First-principles data

Al3Mn8Hf (P3m1, trigonal) by r2SCAN+rVV10 (remark: doubtful) → DOS near E_F (about ±0.4 eV) 0.770 states/eV per atom, spin polarization near E_F -38.01 %, max. atomic spin moment m_s 3.168 μB
ZrSbSe (Immm, orthorhombic) by r²SCAN → compression modulus 83 GPa
Ge4SSe3 (Pc, monoclinic) by r2SCAN+rVV10 → a-axis length 5.885 Å, unit-cell edge length b 10.86 Å, c-axis length 5.882 Å
Zr5In3, (110) film, about 8 Å thick ({101} on the underlying tetragonal axes) by r²SCAN → work function Φ 4.17 eV